monolayer Ga2Se2Te in the α-In2Se3 structure with atomic sequence Se–Ga–Se–Ga–Te from bottom to top (coherent P reversal, clamped lattice, initial state: fourfold metal bottom, sixfold top, s = path length in all-atom coordinates, polar form = fourfold metal below) was studied in r²SCAN+rVV10 (remark: not checked against measurements), where its vertical position of the middle anion relative to the mean of the two metal heights (positive up) at s = 4.71 Å equals -0.38 Å.